Computed values

Compound & System & Method & Remark & Result \\
\hline
an isolated pair of neutral V and Lu atoms & lowest electronic state found, relative to the separate atoms & scalar-relativistic ωB97M-V & not checked against measurements & interaction potential at an internuclear distance of 0.7 Å 620.1 eV; interaction potential at an internuclear distance of 0.8 Å 355.6 eV; interaction potential at an internuclear distance of 0.9 Å 207.1 eV; interaction potential at an internuclear distance of 1 Å 124.4 eV; interaction potential at an internuclear distance of 1.1 Å 76.86 eV; interaction potential at an internuclear distance of 1.2 Å 48.11 eV \\
isolated neutral C–Cu atom pair & lowest-lying state found, measured from the free-atom dissociation limit & scalar-relativistic Hartree-Fock & not checked against measurements & interaction potential at an internuclear distance of 1.5 Å 0.881 eV \\
isolated neutral C–P atom pair & lowest-lying state found, measured from the free-atom dissociation limit & scalar-relativistic r²SCAN & not checked against measurements & interaction potential at an internuclear distance of 1.3 Å -2.705 eV; interaction potential at an internuclear distance of 1.4 Å -4.622 eV \\
an isolated pair of neutral Fe and Ta atoms & lowest electronic state found, relative to the separate atoms & scalar-relativistic PBE0 & not checked against measurements; lacks spin-orbit coupling, which matters here & interaction potential at an internuclear distance of 1.6 Å 1.524 eV; interaction potential at an internuclear distance of 1.8 Å -0.889 eV \\
an isolated pair of neutral H and Sc atoms & lowest electronic state found, relative to the separate atoms & scalar-relativistic CCSD(T) & not checked against measurements & interaction potential at an internuclear distance of 0.25 Å 362.7 eV; interaction potential at an internuclear distance of 0.3 Å 252.5 eV; interaction potential at an internuclear distance of 0.35 Å 179.2 eV; interaction potential at an internuclear distance of 0.4 Å 129.0 eV; interaction potential at an internuclear distance of 0.45 Å 94.05 eV; interaction potential at an internuclear distance of 0.5 Å 69.51 eV \\
isolated neutral Ga–In atom pair & lowest-lying state found, measured from the free-atom dissociation limit & scalar-relativistic r²SCAN & not checked against measurements & interaction potential at an internuclear distance of 2.2 Å -0.748 eV; interaction potential at an internuclear distance of 2.4 Å -1.278 eV \\
isolated neutral Ga–Re atom pair & lowest-lying state found, measured from the free-atom dissociation limit & scalar-relativistic LDA & not checked against measurements; lacks spin-orbit coupling, which matters here & interaction potential at an internuclear distance of 1 Å 168.0 eV; interaction potential at an internuclear distance of 1.1 Å 104.9 eV; interaction potential at an internuclear distance of 1.2 Å 66.31 eV; interaction potential at an internuclear distance of 1.3 Å 42.09 eV; interaction potential at an internuclear distance of 1.4 Å 26.54 eV; interaction potential at an internuclear distance of 1.5 Å 16.19 eV \\
isolated neutral Ga–Cs atom pair & lowest-lying state found, measured from the free-atom dissociation limit & scalar-relativistic r²SCAN & not checked against measurements & interaction potential at an internuclear distance of 0.3 Å 10065.0 eV; interaction potential at an internuclear distance of 0.35 Å 6804.3 eV; interaction potential at an internuclear distance of 0.4 Å 4766.9 eV; interaction potential at an internuclear distance of 0.45 Å 3349.5 eV; interaction potential at an internuclear distance of 0.5 Å 2414.9 eV; interaction potential at an internuclear distance of 0.6 Å 1356.1 eV \\
isolated neutral K–Sc atom pair & lowest-lying state found, measured from the free-atom dissociation limit & scalar-relativistic LDA & not checked against measurements & interaction potential at an internuclear distance of 0.5 Å 868.2 eV; interaction potential at an internuclear distance of 0.6 Å 523.9 eV; interaction potential at an internuclear distance of 0.7 Å 326.6 eV; interaction potential at an internuclear distance of 0.8 Å 200.4 eV; interaction potential at an internuclear distance of 0.9 Å 125.4 eV; interaction potential at an internuclear distance of 1 Å 84.26 eV \\
an isolated pair of neutral Mg and Ar atoms & lowest electronic state found, relative to the separate atoms & scalar-relativistic r²SCAN & not checked against measurements & interaction potential at an internuclear distance of 0.4 Å 1055.1 eV; interaction potential at an internuclear distance of 0.45 Å 784.9 eV; interaction potential at an internuclear distance of 0.5 Å 579.6 eV; interaction potential at an internuclear distance of 0.6 Å 332.4 eV; interaction potential at an internuclear distance of 0.7 Å 205.5 eV; interaction potential at an internuclear distance of 0.8 Å 135.7 eV \\
isolated neutral As–Hg atom pair & lowest-lying state found, measured from the free-atom dissociation limit & scalar-relativistic LDA & not checked against measurements & interaction potential at an internuclear distance of 0.8 Å 566.9 eV; interaction potential at an internuclear distance of 0.9 Å 349.7 eV; interaction potential at an internuclear distance of 1 Å 217.7 eV; interaction potential at an internuclear distance of 1.1 Å 135.6 eV; interaction potential at an internuclear distance of 1.2 Å 85.18 eV; interaction potential at an internuclear distance of 1.3 Å 53.87 eV \\
isolated neutral Ar–Y atom pair & lowest-lying state found, measured from the free-atom dissociation limit & scalar-relativistic Hartree-Fock & not checked against measurements & interaction potential at an internuclear distance of 0.6 Å 760.7 eV; interaction potential at an internuclear distance of 0.7 Å 481.9 eV; interaction potential at an internuclear distance of 0.8 Å 318.1 eV; interaction potential at an internuclear distance of 0.9 Å 211.9 eV; interaction potential at an internuclear distance of 1 Å 141.2 eV; interaction potential at an internuclear distance of 1.1 Å 97.55 eV \\
isolated neutral Kr–Re atom pair & lowest-lying state found, measured from the free-atom dissociation limit & scalar-relativistic ωB97M-V & not checked against measurements; lacks spin-orbit coupling, which matters here & interaction potential at an internuclear distance of 1.1 Å 145.7 eV; interaction potential at an internuclear distance of 1.2 Å 95.24 eV; interaction potential at an internuclear distance of 1.3 Å 63.40 eV; interaction potential at an internuclear distance of 1.4 Å 42.56 eV; interaction potential at an internuclear distance of 1.5 Å 28.74 eV; interaction potential at an internuclear distance of 1.6 Å 19.61 eV \\
isolated neutral Mg–Xe atom pair & lowest-lying state found, measured from the free-atom dissociation limit & scalar-relativistic CCSD(T) & not checked against measurements & interaction potential at an internuclear distance of 0.5 Å 1238.1 eV; interaction potential at an internuclear distance of 0.6 Å 737.3 eV; interaction potential at an internuclear distance of 0.7 Å 458.4 eV; interaction potential at an internuclear distance of 0.8 Å 285.5 eV; interaction potential at an internuclear distance of 0.9 Å 182.5 eV; interaction potential at an internuclear distance of 1 Å 121.6 eV \\
an isolated pair of neutral In atoms & lowest electronic state found, relative to the separate atoms & scalar-relativistic Hartree-Fock & not checked against measurements & interaction potential at an internuclear distance of 0.35 Å 9079.3 eV; interaction potential at an internuclear distance of 0.4 Å 6292.5 eV; interaction potential at an internuclear distance of 0.45 Å 4569.5 eV; interaction potential at an internuclear distance of 0.5 Å 3412.5 eV; interaction potential at an internuclear distance of 0.6 Å 1949.6 eV; interaction potential at an internuclear distance of 0.7 Å 1127.7 eV \\
isolated neutral Cr–Tc atom pair & lowest-lying state found, measured from the free-atom dissociation limit & scalar-relativistic LDA & not checked against measurements & interaction potential at an internuclear distance of 0.6 Å 948.8 eV; interaction potential at an internuclear distance of 0.7 Å 519.4 eV; interaction potential at an internuclear distance of 0.8 Å 285.2 eV; interaction potential at an internuclear distance of 0.9 Å 160.3 eV; interaction potential at an internuclear distance of 1 Å 90.90 eV; interaction potential at an internuclear distance of 1.1 Å 50.59 eV \\